{"formula": "SnGe6Si9", "sg": "Pm", "case": "neutral Sn-on-Si antisite (site 2 of 9), 32-atom cell, from the pure elements", "xc": "SOGGA", "remark": "doubtful: it includes the strain energy of another functional's geometry", "formation energy [eV]": 0.38}
{"formula": "CaFe2Al3", "sg": "Cmcm", "case": "neutral Al on the Fe site, 24-atom cell, from the pure elements", "xc": "SOGGA", "remark": "doubtful: it includes the strain energy of another functional's geometry", "formation energy [eV]": -0.21}
{"formula": "Ba2SrAg2", "sg": "P4/mbm", "case": "neutral Ba on the Sr site, 30-atom cell, from the pure elements", "xc": "r2SCAN+SOC", "remark": "doubtful: it includes the strain energy of another functional's geometry", "formation energy [eV]": 0.06}
{"formula": "Ba6RhSb2", "sg": "P31m", "case": "neutral Rh interstitial, 27-atom cell, from the pure elements", "xc": "DFT-HSE06", "remark": "doubtful: it includes the strain energy of another functional's geometry", "formation energy [eV]": -1.01}
{"formula": "SrCoAsO6", "sg": "P312", "case": "neutral Co interstitial, 27-atom cell, from the pure elements", "xc": "DFT-r2SCAN", "formation energy [eV]": -4.44}
{"formula": "Sr2PtAuN", "sg": "P4/mmm", "case": "neutral Au vacancy, 30-atom cell, from the pure elements", "xc": "DFT-HSE06", "remark": "doubtful: it includes the strain energy of another functional's geometry", "formation energy [eV]": 1.05}
{"formula": "Y3Se2", "sg": "R-3m", "case": "neutral Y vacancy (6-fold site), 35-atom cell, Y-rich", "xc": "DFT-r2SCAN", "formation energy [eV]": 1.62}
{"formula": "La6RuNi4Al3Sn", "sg": "P-6m2", "case": "neutral Ru on the Ni site (12-fold site), 30-atom cell, from the pure elements", "xc": "PET-OMat-S (machine-learned potential)", "formation energy [eV]": 0.51}